First-principles data

Q: What does r²SCAN+rVV10 give for LaY2Se3 (Immm)?
A: The real part of the dielectric constant at a wavelength of 633 nm is -3.6 and the imaginary relative permittivity (2nk) at 633 nm is 3.3.

Task: estimate the r²SCAN result for SrNi4P3 (P4/mmm).
Answer: real part of the dielectric constant at a wavelength of 633 nm -7.8 and imaginary relative permittivity (2nk) at 633 nm 11

Task: estimate the r²SCAN+rVV10 result for NdSbTe (P4/nmm).
Answer: real part of the dielectric constant at a wavelength of 633 nm 3.7 and imaginary relative permittivity (2nk) at 633 nm 5.9

Task: estimate the r²SCAN result for Zr12Zn3In (P4/mmm).
Answer: real part of the dielectric constant at a wavelength of 633 nm -5.6 and imaginary relative permittivity (2nk) at 633 nm 23

Q: What does r²SCAN give for Pt3AgGa2 (P4/mmm)?
A: The real part of the dielectric constant at a wavelength of 633 nm is -3.0 and the imaginary relative permittivity (2nk) at 633 nm is 14.

Q: What does r²SCAN give for YPd9Ga2 (P4/mmm)?
A: The real part of the dielectric constant at a wavelength of 633 nm is 1.2 and the imaginary relative permittivity (2nk) at 633 nm is 23.

Q: What does r²SCAN give for Sc5Mg2Ir2Pd (P4/mbm)?
A: The real part of the dielectric constant at a wavelength of 633 nm is -5.0 and the imaginary relative permittivity (2nk) at 633 nm is 15.

Task: estimate the r²SCAN result for Sc3Ni2CuAl3 (P-62m).
Answer: real part of the dielectric constant at a wavelength of 633 nm 1.3 and imaginary relative permittivity (2nk) at 633 nm 25

Task: estimate the r²SCAN result for PdPt5P (P4/mmm).
Answer: real part of the dielectric constant at a wavelength of 633 nm -7.1 and imaginary relative permittivity (2nk) at 633 nm 20

Q: What does r²SCAN give for ScPt5Zn4 (P4/mmm)?
A: The real part of the dielectric constant at a wavelength of 633 nm is -8.9 and the imaginary relative permittivity (2nk) at 633 nm is 17.

Q: What does r²SCAN+rVV10 give for CsHgBr3 (Pm-3m)?
A: The real part of the dielectric constant at a wavelength of 633 nm is 4.6 and the imaginary relative permittivity (2nk) at 633 nm is 1.5.

Task: estimate the r²SCAN result for PtZn2 (Pnma).
Answer: real part of the dielectric constant at a wavelength of 633 nm -16 and imaginary relative permittivity (2nk) at 633 nm 17

Q: What does r²SCAN give for Y2NiAg3 (Pmm2)?
A: The real part of the dielectric constant at a wavelength of 633 nm is -8.7 and the imaginary relative permittivity (2nk) at 633 nm is 14.

Task: estimate the r²SCAN+rVV10 result for KUS2 (R-3m).
Answer: real part of the dielectric constant at a wavelength of 633 nm 2.3 and imaginary relative permittivity (2nk) at 633 nm 1.5

Q: What does r²SCAN give for BaMg2Ir (Cmcm)?
A: The real part of the dielectric constant at a wavelength of 633 nm is -3.8 and the imaginary relative permittivity (2nk) at 633 nm is 15.

Task: estimate the r²SCAN result for Sc3Mg4Al (Immm).
Answer: real part of the dielectric constant at a wavelength of 633 nm -12 and imaginary relative permittivity (2nk) at 633 nm 21